Simulation summary

Within HSE06 + one-dimensional multiphonon theory, an oxygen divacancy in monoclinic hafnia (P2_1/c) (4-fold Hf-coordinated O site (mean distance 2.20 Å) and 3-fold Hf-coordinated O site (mean distance 2.08 Å), total magnetic moment 1 μB for q = +1 and 0 μB for q = 0) (remark: other routes probably dominate; depends on where the coupling is taken; such values missed their lab check badly, and real capture can be far faster) is found to have a direct multiphonon capture cross-section at 300 K (electron capture at charge +1) of 4.9e-17 cm², a direct multiphonon capture cross-section at 150 K (electron capture at charge +1) of 3.5e-17 cm², a direct multiphonon capture cross-section at 450 K (electron capture at charge +1) of 8.5e-17 cm², a direct multiphonon capture coefficient at 300 K (electron capture at charge +1) of 4.6e-10 cm³/s and an activation energy of the capture cross-section near 300 K (electron capture at charge +1) of 0.03 eV. Within r2SCAN + one-dimensional multiphonon theory with HSE06 coupling, Mg on Si's site next to Si on N's site in beta-Si3N4 (P63/m) (on the N site with 3 Si neighbours at a mean 1.73 Å, net spin 1 μB at charge 0 and 0 μB at charge -1, in a metastable form at charge -1) (remark: such values missed their lab check badly, and real capture can be far faster) is found to have a direct multiphonon capture cross-section at 300 K (electron capture at charge 0) of 1.4e-17 cm².